compound; symmetry; functional; minimum optical phonon frequency ω_min at the Γ point (imaginary modes negative) [cm⁻¹]
Ti₂InB₆; R-3m; PET-OMat-S (machine-learned potential); 149.2
PbFCl-type lanthanum fluoride selenide; -; SevenNet-l3i5 (machine-learned potential); 70.50
Na₃VS₂Se₂; Fmm2; PET-OMAD-S (machine-learned potential); 71.48
Zn₄Se₃Te; R3m; DFT-PBEsol; 37.02